According to transition-state theory on optB88-vdW//r²SCAN+rVV10, Hf(NO3)4 adsorbed on a full inhibitor layer of (dimethylamino)trimethylsilane (bound by SiMe3(NMe2) + H* → SiC3H9* + C2H7N; 2.5 per nm²), less one molecule per cell, on amorphous HfO2 with 6.7×10¹⁴ OH/cm² (1.19 nm² cell) (remark: not checked against measurements; one patch of a glass that a learned potential made; with estimated vibrations) has an Arrhenius E_des for intact molecular desorption at 250 °C of 2.07 eV, a decadic logarithm of the molecular desorption rate constant in s⁻¹ at 150 °C of -3.2, a decadic logarithm of the molecular desorption rate constant in s⁻¹ at 250 °C of 1.6 and a decadic logarithm of the molecular desorption rate constant in s⁻¹ at 350 °C of 4.8.
According to transition-state theory on ωB97M-V//r²SCAN+rVV10, Mo(CO)6 adsorbed on a full inhibitor layer of (dimethylamino)dimethyl(octyl)silane (bound by SiMe2(nOct)(NMe2) + H* → SiC10H23* + C2H7N; 2.8 per nm²) on amorphous SiO2 with 4.1×10¹⁴ OH/cm² (1.45 nm² cell) (remark: not checked against measurements; one patch of a glass that a learned potential made; the slab has a lower form; with estimated vibrations) has an Arrhenius E_des for intact molecular desorption at 250 °C of 0.72 eV, a decadic logarithm of the molecular desorption rate constant in s⁻¹ at 150 °C of 7.8, a decadic logarithm of the molecular desorption rate constant in s⁻¹ at 250 °C of 9.5 and a decadic logarithm of the molecular desorption rate constant in s⁻¹ at 350 °C of 10.6.